{"compound": "a-InGaZnO (In:Ga:Zn = 1:1:2)", "system": "O atom (neighbours Ga at 1.83 Å (which has 4 O), Zn at 1.89 Å (3 O), In at 2.11 Å (5 O); 3.67 Å from the defect) at an O vacancy (charge +2; the missing O was bonded to 1 In and 2 Zn; nearest metals Zn at 2.0 Å, Zn at 2.4 Å, In at 2.7 Å, Ga at 3.1 Å and Ga at 3.5 Å), broadening width 1 eV, energies corrected to reproduce the experimental peak in ZnO", "method": "LAK with a full core hole on r2SCAN geometries", "remark": "not checked against measurements; a learned potential made the glass", "peak cross-section of the O K-edge absorption (1st of 5 peaks) [Mb]": 0.91, "peak cross-section of the O K-edge absorption (2nd of 5 peaks) [Mb]": 0.96, "peak cross-section of the O K-edge absorption (3rd of 5 peaks) [Mb]": 0.64, "peak cross-section of the O K-edge absorption (4th of 5 peaks) [Mb]": 0.56, "peak cross-section of the O K-edge absorption (5th of 5 peaks) [Mb]": 0.61}
{"compound": "SiH₄* → SiH₃* + H* step on a CoSi(100) slab with Co/Si termination and 3.2 Me-amd per nm² already adsorbed", "system": "1.56 nm² cell, Me-amd: N,N'-dimethylacetamidinate", "method": "RPBE//rev-vdW-DF2", "remark": "the layer rearranges into a lower form than its reference; the layer has a lower arrangement that the search missed", "reverse activation barrier from the separately adsorbed products [eV]": 0.69}
{"compound": "GaAs(110) surface with every top-layer Ga capped by one OH and every top-layer As capped by one H", "system": "reaction O-H* + InMe3 → O-InMe2* + CH4 (first ligand exchange), 1.35 nm² slab cell", "method": "ωB97M-V//r2SCAN+rVV10", "remark": "r2SCAN+rVV10 missed its lab check on barriers", "activation barrier (from the adsorbed state) [eV]": 0.89, "transition-state energy (relative to the separated reactants) [eV]": -0.21, "reverse barrier (from the adsorbed products) [eV]": 1.63}
{"compound": "trigonal LiNbO₃", "system": "Pt interstitial defect (Ptᵢ)", "method": "DD-RSH-CAM", "remark": "a lower state may be missing; spin-orbit coupling matters here, and is left out; less sure for a partly filled d or f shell; an unsure finite-size correction; the carriers may be the host's own; a charge may not be stable; the guest may have taken a host atom's site; this method missed its lab check", "transition level above valence band (+6/+5) [eV]": 1.20, "transition level below conduction band (+6/+5) [eV]": 4.99}
{"compound": "amorphous In-Ga-Zn oxide (In:Ga:Zn = 3:1:1)", "system": "In atom (neighbours O at 2.10, 2.12, 2.22, 2.29 and 2.33 Å; H at 1.90 Å; nearest metal In at 3.25 Å; 1.9 Å from the defect) at interstitial H (charge -1; as H on metal; nearest metals In at 1.9 Å, In at 2.0 Å, Zn at 2.7 Å, Ga at 2.9 Å and In at 3.4 Å)", "method": "LAK on r2SCAN geometries", "remark": "such values missed their lab check, which had only other elements; a learned potential made the glass; usually not the lowest form at this charge", "quadrupole coupling C_Q of ¹¹⁵In [MHz]": 287, "field-gradient asymmetry η": 0.66}
{"compound": "ZnTe (F-43m) at a substitutional Sb doping level of 5.6×10²⁰ cm⁻³ (Te-site dopant fraction x = 3.12%)", "system": "periodically repeated neutral impurity, at the pure host's r2SCAN+rVV10 lattice constants, SOC not included", "method": "TASK on r2SCAN geometries", "remark": "the same calculation in HSE06 missed its lab check", "rise of the absorption edge [eV]": 0.138, "optical effective mass of the holes [m_e]": 0.527, "unscreened plasma energy [eV]": 1.21}
{"compound": "amorphous Ga-Zn oxide (Ga:Zn = 2:1)", "system": "O atom (bonded to 3 Ga; 2.98 Å from the defect) at interstitial H (charge +1; as a hydroxyl; nearest metals Ga at 2.3 Å, Ga at 2.6 Å, Ga at 2.7 Å, Ga at 3.1 Å and Ga at 3.3 Å)", "method": "HSE06 on r2SCAN geometries", "remark": "such values missed their lab check; a learned potential made the glass; includes a lasting rearrangement of the glass", "quadrupole coupling C_Q of ¹⁷O [MHz]": 6.29}
{"compound": "α-Al₂O₃", "system": "Y–vacancy defect pair (YAl–VO), q = -1, S = 1/2, approximately C1 symmetry", "method": "hybrid DFT (HSE06)", "net spin on all the Al atoms [electrons]": 0.38, "net spin on all the O atoms [electrons]": 0.26, "net spin on all the Y atoms [electrons]": 0.36}
{"compound": "WCl₅ on an otherwise clean Pt(111) surface", "system": "coverage 0.94 × 10¹⁴ cm⁻², molecular state", "method": "rev-vdW-DF2", "remark": "the same calculation in r2SCAN+rVV10 missed its lab check", "adsorption energy (negative if bound) [eV]": -2.56}
{"compound": "WS2", "space_group": "P63/mmc", "system": "2H polytype, in tension along [0001], other stresses relaxed", "method": "r2SCAN+rVV10", "strain energy (at 1% tensile strain) [meV/atom]": 0.2, "strain energy (at 2.5% tensile strain) [meV/atom]": 1.4, "strain energy (at 5% tensile strain) [meV/atom]": 5.0, "strain energy (at 7.5% tensile strain) [meV/atom]": 9.6, "strain energy (at 8.8% tensile strain) [meV/atom]": 12.1, "strain energy (at 10% tensile strain) [meV/atom]": 14.6}
{"compound": "a-InGaZnO (In:Ga:Zn = 5:1:3)", "system": "O atom (bonded to 2 In and 2 Zn; 3.81 Å from the defect) at an O vacancy (charge +2; the missing O was bonded to 2 In and 2 Zn; nearest metals Zn at 1.8 Å, Zn at 2.0 Å, In at 2.4 Å, In at 2.4 Å and Ga at 3.1 Å)", "method": "HSE06 on r2SCAN geometries", "remark": "such values missed their lab check; a learned potential made the glass; includes a lasting rearrangement of the glass; the sign means little, as η is near 1", "quadrupole coupling C_Q of ¹⁷O [MHz]": -2.46}
{"compound": "O vacancy near the SiO₂/4H-SiC(11̄00) interface", "system": "1.3 Å from interface 1 in a-SiO₂, coordinated by 2 Si", "method": "HISS", "remark": "one site in one model; one charge is only metastable; not converged with the cell's size; the same calculation in HSE06 missed its lab check", "transition level above valence band of 4H-SiC (+1/0) [eV]": -0.86}
{"compound": "Si(NH₂)₃-NH₂ + H₃O⁺ acid hydrolysis reaction in water (Si–N cleavage, silicon nitride cluster model)", "system": "2 additional explicit waters, etchant concentration 1 mol/L, associative mechanism, alternative to the lowest-energy path located", "method": "r2SCAN-D4/SMD//B3LYP-D4", "remark": "this method missed its lab check; ωB97M-V's Si-N barriers are far below those from measured etch rates", "Gibbs energy barrier at 25 °C (largest rise from the reactants or any minimum reached first) [kJ/mol]": 37.9}
{"compound": "SiH₂Cl₂* scission to SiH₂Cl* + Cl* over Ni-terminated δ-phase Ni₂Si (100) (lattice axes b < a < c) carrying 5.7 preadsorbed CO per nm²", "system": "simulation cell of 1.05 nm² in the surface plane", "method": "rev-vdW-DF2", "remark": "not checked against measurements; the layer rearranges into a higher form than its reference, and a lower one may exist; an adsorbed state may be short-lived", "reaction energy (each species adsorbed separately) [eV]": -0.07}
{"compound": "bare TiN(100)", "system": "ordered monolayer of C6H6O (R-OH → RO* + ½ H2, R = phenyl)", "method": "BEEF-vdW on rev-vdW-DF2 geometries", "remark": "not checked against measurements; a small difference, which magnifies errors; at one density or more, a ring has leant over, and binds through its carbons", "reaction energy per added molecule (on going from 3.20 to 3.74 per nm², negative if favourable) [eV]": -1.3}
{"compound": "amorphous indium zinc oxide with an atomic In:Zn ratio of 1:5", "system": "Zn atom (bonded to 4 O at 1.96 to 2.07 Å), quenched structure 5, no defects", "method": "r2SCAN with semicore states", "remark": "such values missed their lab check; a learned potential made the glass", "quadrupole coupling C_Q of ⁶⁷Zn [MHz]": 16.8}
{"compound": "amorphous Ga2O3", "system": "O atom (neighbours Ga at 1.85 Å (which has 5 O), Ga at 1.89 Å (4 O), Ga at 1.90 Å (5 O); 2.39 Å from the defect) at an O vacancy (charge +2; the missing O was bonded to 4 Ga; nearest metals Ga at 2.0 Å, Ga at 2.1 Å, Ga at 2.5 Å, Ga at 2.7 Å and Ga at 3.1 Å), 1 eV broadening, energy scale calibrated to ZnO's measured peak", "method": "r2SCAN with a full core hole", "remark": "such values missed their lab check; a learned potential made the glass", "onset of the O K-edge absorption (where the cross-section reaches 0.25 Mb) [eV]": 533.21, "centroid of the O K-edge absorption (over 528 to 548 eV) [eV]": 538.96, "peak energy of the O K-edge absorption (1st of 3 peaks) [eV]": 534.8, "peak energy of the O K-edge absorption (2nd of 3 peaks) [eV]": 538.0, "peak energy of the O K-edge absorption (3rd of 3 peaks) [eV]": 546.1}
{"compound": "O interstitial in amorphous In-Ga-O (In:Ga = 1:5)", "system": "averaged over sites", "method": "HISS + transition-state theory with r2SCAN prefactors", "remark": "a learned potential made the glass; not checked against measurements; a lower hop is often missed", "log10 of the lowest-barrier hop's rate per second (charge -2, the spare oxide ion moves on, at 100 °C)": -0.1, "log10 of the lowest-barrier hop's rate per second (charge -2, the spare oxide ion moves on, at 250 °C)": 3.8, "log10 of the lowest-barrier hop's rate per second (charge -2, the spare oxide ion moves on, at 400 °C)": 5.9}
{"compound": "unsupported (1̄11) nanosheet comprising 6 cationic layers of m-ZrO₂ (P21/c)", "system": "bare slab, 2 In_Zr + 1 V_O per 44 Å² cell, In in the topmost cation layer", "method": "LDA on r2SCAN+rVV10 geometries", "remark": "the same calculation in r2SCAN+rVV10 missed its lab check", "segregation energy from the film's middle (negative if favorable) [eV per In]": -0.903}
{"compound": "bixbyite O₃Sc₂", "system": "vacancy on the O sublattice (VO), spin-polarized, total moment 0 μB at charge state +2 and 1 μB at charge state +1", "method": "HISS", "remark": "this method missed its lab check", "transition level above valence band (+2/+1) [eV]": 4.01, "transition level below conduction band (+2/+1) [eV]": 2.64}
{"compound": "exchange reaction RuCl₄(g) + Si₂H₆(g) → RuHCl₃(g) + SiH₃SiH₂Cl(g)", "method": "transition-state theory with Eckart tunneling on PW6B95-D3(BJ)//ωB97X-D3(BJ) (ωB97X-V for some structures)", "remark": "not checked against measurements; a ground state's spin is unsure; a lower saddle may exist", "log10 of the rate constant in cm³ molecule⁻¹ s⁻¹ (100 °C, high-pressure limit)": -21.3, "log10 of the rate constant in cm³ molecule⁻¹ s⁻¹ (200 °C, high-pressure limit)": -19.8, "log10 of the rate constant in cm³ molecule⁻¹ s⁻¹ (300 °C, high-pressure limit)": -18.7, "log10 of the rate constant in cm³ molecule⁻¹ s⁻¹ (400 °C, high-pressure limit)": -18.0}
{"compound": "wurtzite GaN", "space_group": "P6₃mc", "system": "Li–Mn defect pair (LiGa–MnGa), charge 0, Cs symmetry, local vibrational mode: the 2nd highest of 7, mostly of atoms other than the defect's Li", "method": "DFT (r2SCAN)", "remark": "may lie within the host's longitudinal optical band", "share of the mode's kinetic energy (on an N 1.99 Å from the defect's Li, the higher in share of 2 such)": 0.38, "share of the mode's kinetic energy (on an N 1.99 Å from the defect's Li, the lower in share of 2 such)": 0.20, "share of the mode's kinetic energy (on an N 2.00 Å from the defect's Li)": 0.04, "share of the mode's kinetic energy (on a nearby N)": 0.04, "share of the mode's kinetic energy (on an N 2.21 Å from the defect's Li)": 0.02}
{"compound": "Sn on Zr's site in amorphous Ru50Zr50", "system": "mean over sites", "method": "RPBE on r2SCAN geometries", "remark": "not checked against measurements; a learned potential made the glass; only 1 site gave a value; sites were chosen for an easy hop of the host's atom", "binding energy to a neighbouring Zr vacancy (positive if they attract) [eV]": 0.19, "barrier to hop into a neighbouring Zr vacancy [eV]": 0.29}
{"compound": "a rearranged form of bare β-Si3N4(0001), after adsorbing 18.7 H per nm²", "system": "1.50 nm² cell", "method": "r2SCAN+rVV10", "remark": "a rebuilt layer, which a real surface needn't reach", "mean Bader charge (added H bonded to 1 Si) [e]": -0.72, "mean H-Si bond length (added H bonded to 1 Si) [Å]": 1.484}
{"compound": "WPt2", "space_group": "Immm", "method": "PBEsol + Boltzmann transport", "remark": "the same calculation in r2SCAN missed its lab check", "electron mean free path at 295 K, as ρλ over the phonon-limited resistivity (along a) [nm]": 6.50, "electron mean free path at 295 K, as ρλ over the phonon-limited resistivity (along b) [nm]": 6.58, "electron mean free path at 295 K, as ρλ over the phonon-limited resistivity (along c) [nm]": 5.96, "current-weighted electron mean free path at 295 K (along a) [nm]": 8.35, "current-weighted electron mean free path at 295 K (along b) [nm]": 6.91, "current-weighted electron mean free path at 295 K (along c) [nm]": 6.65}
{"compound": "Rh at the Σ3 (112)[1-10] symmetric tilt grain boundary in bcc Mo", "system": "substituting for Mo 1.4 Å from the boundary plane, one solute atom per 0.73 nm²", "method": "DFT (r2SCAN)", "remark": "this method missed its lab check", "segregation energy from a substitutional site in bulk Mo (negative if bound) [eV]": -0.55}
{"compound": "InGaZnO4", "space_group": "P2/m", "system": "interstitial F next to interstitial F, with its cations ordered, net spin 0 μB at charge 0 and 1 μB at charge -1, in a metastable form at charge 0", "method": "DFT (r2SCAN)", "remark": "it has rearranged away from the named sites; one charge is never the lowest (negative U); this method missed its lab check", "transition level above valence band (0/-1) [eV]": 0.21, "transition level below conduction band (0/-1) [eV]": 1.58}
{"compound": "CZr", "space_group": "Fm3̄m", "system": "Fe diffusing by the vacancy mechanism, substitutional on the C site, paired with V_C", "method": "RPBE on r2SCAN geometries", "remark": "not checked against measurements", "solute-vacancy binding energy (positive if they attract) [eV]": 0.24}
{"compound": "short-circuited Pt/BaTiO₃/Pt heterostructure (tetragonal P4mm film, all layers (001)-oriented)", "system": "25 cation planes, BaO termination, platinum (fcc) strained to fit the film, abrupt single-domain model, counting from the interface P is directed away from", "method": "r2SCAN+rVV10", "remark": "not checked against measurements", "density of states at the Fermi level in cation plane 7 [per eV per cation]": 8.3e-07, "density of states at the Fermi level in cation plane 8 [per eV per cation]": 8.9e-06, "density of states at the Fermi level in cation plane 9 [per eV per cation]": 5.7e-08, "density of states at the Fermi level in cation plane 10 [per eV per cation]": 6.2e-07, "density of states at the Fermi level in cation plane 11 [per eV per cation]": 4e-09, "density of states at the Fermi level in cation plane 12 [per eV per cation]": 4.8e-08}
{"compound": "HfO₄Zr", "space_group": "P1̄", "system": "Cu substitutional on Zr (CuZr), alloy with ordered site occupancies", "method": "r2SCAN with HSE06 band edges", "remark": "a further charge may be stable; this method missed its lab check", "highest stable charge [e]": 2}
{"compound": "polar Pca2₁ HfO₂ containing Gd on 12.5% of cation sites together with compensating O-site vacancies on 3.12% of O sites", "system": "on a (111) polar-phase template at +2% epitaxial strain, in its own energetically favored orientation, one Hf₂₈Gd₄O₆₂ quasirandom configuration", "method": "r2SCAN+rVV10", "volume per cation site [Å³]": 34.73, "mean in-plane stress (positive if tensile) [GPa]": 5.5}
{"compound": "Rh", "space_group": "Fm3̄m", "system": "(111) cleavage with H occupying interstitial sites on the fracture plane, 1 H per 3 primitive in-plane unit cells (planar density 5.33 × 10¹⁴ cm⁻²), electrically neutral cell, fracture plane between layers initially 2.19 Å apart", "method": "PBEsol on rescaled r2SCAN geometries", "remark": "may be of another magnetic state", "change in the relaxed work of separation per H atom (its segregation energy from the crystal to the new surface, negative if it embrittles) [eV]": -0.79, "relative change in the relaxed work of separation (from the pure crystal's) [%]": -13.9}